DFT results

PBEsol run on Ca2ZnCuO4 (Cmmm) finished: reflectance at 589 nm = 22.15 %, refractive index at 589 nm = 1.784, extinction coefficient at 589 nm = 1.190, refractive index at 193 nm = 1.916, extinction coefficient at 193 nm = 0.661
PBEsol run on Fe6GaGe (P-6m2), (0001) biaxial strain, ε = -3% finished: reflectance at 589 nm = 62.35 %, refractive index at 589 nm = 3.053, refractive index at 193 nm = 1.892
r²SCAN run on Zr4B3C (Pm-3m) finished: reflectance at 589 nm = 48.43 %, extinction coefficient at 193 nm = 2.117
r²SCAN run on Mn5Co (P-62m), [0001], [11-20] shear strain component = +3% finished: reflectance at 589 nm = 71.71 %, refractive index at 589 nm = 4.952, extinction coefficient at 589 nm = 5.881, refractive index at 193 nm = 0.690, extinction coefficient at 193 nm = 2.125
v2-sregTM run on Pb2H3Br (P-3m1) finished: reflectance at 589 nm = 39.74 %, refractive index at 589 nm = 4.219, extinction coefficient at 589 nm = 0.876, refractive index at 193 nm = 1.047, extinction coefficient at 193 nm = 2.058
SCAN run on Pb3HgTe4 (P4/mmm), at 6 GPa finished: reflectance at 589 nm = 67.04 %, extinction coefficient at 589 nm = 4.862, refractive index at 193 nm = 1.204, extinction coefficient at 193 nm = 1.417
LDA run on Nb3WC2N2 (P3m1) finished: reflectance at 589 nm = 48.28 %, refractive index at 589 nm = 4.546, extinction coefficient at 589 nm = 2.099, refractive index at 193 nm = 2.195, extinction coefficient at 193 nm = 2.357
r²SCAN+rVV10 run on GaIn3As2Sb2 (Pm) finished: reflectance at 589 nm = 39.42 %, refractive index at 589 nm = 4.228, extinction coefficient at 193 nm = 2.348
r²SCAN run on ReNiSn (P-43m) finished: reflectance at 589 nm = 56.37 %, refractive index at 589 nm = 4.237, extinction coefficient at 589 nm = 3.379, extinction coefficient at 193 nm = 2.485
rSCAN run on TaFeGa5 (P4/mmm), (001) biaxial strain, ε = -2.25% finished: reflectance at 589 nm = 49.17 %, refractive index at 589 nm = 3.269, extinction coefficient at 589 nm = 2.739, refractive index at 193 nm = 1.648, extinction coefficient at 193 nm = 3.155
v2-sregTM run on TiIr (Pm-3m) finished: reflectance at 589 nm = 44.76 %, refractive index at 589 nm = 3.874, extinction coefficient at 589 nm = 2.073, refractive index at 193 nm = 1.058, extinction coefficient at 193 nm = 2.530
PBEsol run on ScHfCu4Ga2 (P4/mmm) finished: reflectance at 589 nm = 66.64 %, refractive index at 589 nm = 1.806, extinction coefficient at 589 nm = 3.712, refractive index at 193 nm = 1.148, extinction coefficient at 193 nm = 2.383
r²SCAN+rVV10 run on CoPdAs (P4/nmm) finished: reflectance at 589 nm = 49.82 %, refractive index at 589 nm = 3.213, extinction coefficient at 589 nm = 2.804, refractive index at 193 nm = 1.969, extinction coefficient at 193 nm = 1.786
r²SCAN+D3(BJ) run on germanium monosulfide (Pmma) finished: reflectance at 589 nm = 16.84 %, refractive index at 589 nm = 2.356, extinction coefficient at 589 nm = 0.263, refractive index at 193 nm = 2.119, extinction coefficient at 193 nm = 2.283; vs lab value: GeS (Pnma): refractive index 3.267 (at 589 nm)
MN12-SX run on ScBiSb2S3Te3 (Pm) finished: reflectance at 589 nm = 49.92 %, refractive index at 589 nm = 5.374, extinction coefficient at 589 nm = 1.514, refractive index at 193 nm = 1.030, extinction coefficient at 193 nm = 1.834
AK13 run on CaGaNO (Pca2_1) (remark: doubtful) finished: reflectance at 589 nm = 10.65 %, extinction coefficient at 589 nm = 0.000
LDA run on TiW2Mn (P4/nmm), +2.4% biaxial strain in the (001) plane finished: reflectance at 589 nm = 61.97 %, refractive index at 589 nm = 4.152, extinction coefficient at 589 nm = 4.138, refractive index at 193 nm = 0.882, extinction coefficient at 193 nm = 2.854
rMS-RPBEl run on Lu3ScSb4 (Pm-3m), +1.5% uniaxial strain along [111] finished: reflectance at 589 nm = 44.56 %, refractive index at 589 nm = 3.714, refractive index at 193 nm = 1.490, extinction coefficient at 193 nm = 2.072
r²SCAN run on TiCo5Al4 (P4/mmm) (remark: doubtful) finished: reflectance at 589 nm = 46.41 %, refractive index at 589 nm = 3.373, extinction coefficient at 589 nm = 2.461, refractive index at 193 nm = 2.053, extinction coefficient at 193 nm = 2.135
PBEsol run on MgPd3Cu2 (P-3m1), (10-10) biaxial strain, ε = +4.5% finished: reflectance at 589 nm = 59.19 %, refractive index at 589 nm = 2.343, extinction coefficient at 589 nm = 3.434, extinction coefficient at 193 nm = 1.372
r²SCAN run on Lu2IrCo (P4/mmm), at p = 2.5 GPa finished: reflectance at 589 nm = 48.23 %, refractive index at 589 nm = 2.913, extinction coefficient at 589 nm = 2.683, refractive index at 193 nm = 1.703, extinction coefficient at 193 nm = 2.237
r²SCAN run on Nb4CdGaC2 (P-6m2) finished: reflectance at 589 nm = 43.95 %, refractive index at 589 nm = 3.224, extinction coefficient at 589 nm = 2.272, refractive index at 193 nm = 2.069, extinction coefficient at 193 nm = 2.499
PBEsol run on BaAg2SnSSe3 (Cm) finished: reflectance at 589 nm = 31.08 %, refractive index at 589 nm = 3.355, extinction coefficient at 589 nm = 0.712, refractive index at 193 nm = 1.613, extinction coefficient at 193 nm = 2.013
r²SCAN run on CaGaP2O8 (C2/m), using the BaGaP2O8 cell parameters finished: reflectance at 589 nm = 2.843 %, refractive index at 589 nm = 1.357, extinction coefficient at 589 nm = 0.177, refractive index at 193 nm = 1.956, extinction coefficient at 193 nm = 0.078